DFT results

crystal  space group  system  theory  change in the cell's net magnetic moment due to a single phosphorus interstitial [μB]
titanium vanadium carbide (Ti<sub>5</sub>VC<sub>6</sub>)  #12  P at an interstitial site  DFT (r2SCAN)  0.00